Computed values

rev-vdW-DF2 gives SnPtSe2S2 [P21/m] (2 + 2 superlattice) a reciprocal of the direction-averaged inverse hole effective mass of 0.430 m_e.
r2SCAN predicts that InGaN2 [Cm] has a reciprocal of the direction-averaged inverse hole effective mass of 0.223 m_e.
r2SCAN gives Mg3Zn3SSe5 [Cm] (2 + 2 superlattice) a reciprocal of the direction-averaged inverse hole effective mass of 0.457 m_e.
PBE predicts that trigonal ZnMgS2 [P3m1] has a reciprocal of the direction-averaged inverse hole effective mass of 0.513 m_e.
r2SCAN predicts that monoclinic SnGeSi2O8 [Pm] (2 + 2 superlattice) has a reciprocal of the direction-averaged inverse hole effective mass of 1.426 m_e.
PBEsol predicts that rhombohedral SnHfCO [R3m] has a reciprocal of the direction-averaged inverse hole effective mass of 0.454 m_e.
PBEsol+D3(BJ) gives tetragonal GaAlP2 [P-4m2] (1 + 1 superlattice) a reciprocal of the direction-averaged inverse hole effective mass of 0.274 m_e.
PBE gives orthorhombic NbTaSc2O8 [Pmma] (2 + 2 superlattice) a reciprocal of the direction-averaged inverse hole effective mass of 2.205 m_e.
r2SCAN gives tetragonal TiZrSr2O6 [P4/mmm] (1 + 1 superlattice) (remark: doubtful) a reciprocal of the direction-averaged inverse hole effective mass of 1.297 m_e.
LDA predicts that orthorhombic InYAg2Te4 [P2221] (2 + 2 superlattice) has a reciprocal of the direction-averaged inverse hole effective mass of 0.373 m_e.
r2SCAN predicts that trigonal ZnCdSSe [P3m1] has a reciprocal of the direction-averaged inverse hole effective mass of 0.352 m_e.
PBE gives ZnSiO3 [C2/m] (remark: doubtful) a reciprocal of the direction-averaged inverse hole effective mass of 1.157 m_e.
PBE gives orthorhombic Cd2SeSO8 [Amm2] (1 + 1 superlattice) a reciprocal of the direction-averaged inverse hole effective mass of 1.786 m_e.
PBEsol predicts that rhombohedral Zn2Cd2TeSe2S [R3m] (1 + 1 superlattice) has a reciprocal of the direction-averaged inverse hole effective mass of 0.169 m_e.
PBEsol predicts that CuAu-ordered GaAlN2 (1 + 1 superlattice) has a reciprocal of the direction-averaged inverse hole effective mass of 0.508 m_e.
r2SCAN predicts that monoclinic In2AgNaSe4 [Pc] (2 + 2 superlattice) has a reciprocal of the direction-averaged inverse hole effective mass of 0.376 m_e.
GLLB-SC predicts that monoclinic Zn6SSe5 [Cm] has a reciprocal of the direction-averaged inverse hole effective mass of 0.293 m_e.
AM05 predicts that Ga4P3As [Amm2] has a reciprocal of the direction-averaged inverse hole effective mass of 0.167 m_e.
r2SCAN predicts that SnMgSiGeN4 [Pm] (2 + 2 superlattice) (remark: doubtful) has a reciprocal of the direction-averaged inverse hole effective mass of 1.000 m_e.
LDA gives In2AlGaP2As2 [Pm] (1 + 1 superlattice) a reciprocal of the direction-averaged inverse hole effective mass of 0.111 m_e.
PBEsol gives Cs2IBr [Pmmm] (3 + 3 superlattice) a reciprocal of the direction-averaged inverse hole effective mass of 0.966 m_e.
LDA gives trigonal GaInAl2P2As2 [P3m1] (3 + 3 superlattice) a reciprocal of the direction-averaged inverse hole effective mass of 0.267 m_e.
r²SCAN+rVV10 gives InGaPAs [Pmm2] (3 + 3 superlattice) a reciprocal of the direction-averaged inverse hole effective mass of 0.149 m_e.
PBEsol gives tetragonal Sc2MgO4 [I4/mmm] a reciprocal of the direction-averaged inverse hole effective mass of 1.055 m_e.